## InNY<sub>2</sub> in No. 166
SevenNet-l3i5 (machine-learned potential) results
elastic modulus C<sub>44</sub>: 40.87 GPa
polycrystalline Poisson's ratio ν (Hill average): 0.327
speed of sound (longitudinal, polycrystalline): 4.756 km/s
transverse acoustic velocity v<sub>T</sub> in polycrystalline form: 2.410 km/s
θ<sub>D</sub> from elastic constants: 291.8 K

## Hf<sub>2</sub>Se in No. 194
optB88-vdW results
lowest ω<sub>opt</sub>(Γ) (< 0 if imaginary): 67.64 cm^-1

## BaNiSn2 in R-3m
GGA-PBEsol results
density of electronic states g(E) within roughly 0.2 eV on either side of the Fermi level: 0.452 states/eV per atom
mean carrier speed at the Fermi energy: 5.580 10⁵ m/s
VRH shear modulus G: 31.25 GPa
Hill-averaged Young's modulus: 79.37 GPa
elastic modulus C<sub>11</sub>: 112.2 GPa
elastic modulus C<sub>12</sub>: 36.63 GPa

## MoRhV<sub>2</sub> in No. 123
r²SCAN results
density: 9.007 g/cc
mean distance to the closest neighbouring atom: 2.621 angstrom
lattice parameter along the a axis: 4.247 angstrom
c-axis length: 3.074 angstrom
average Rh-site bond length (8 nearest neighbors): 2.621 angstrom